Calculations on near-interfacial V_O defect with one S atom added, a-HfO2 on a-In2O3 (z = 0.6 Å into amorphous In2O3, with z = 0 at interface 1) with TASK (remark: one site in one model; shallow levels aren't counted; the passivant doesn't stay bonded at the defect) yield a stable charge with the Fermi level at the VBM of amorphous In2O3 of 4 e and a stable charge with the Fermi level at the CBM of amorphous In2O3 of 0.00 e.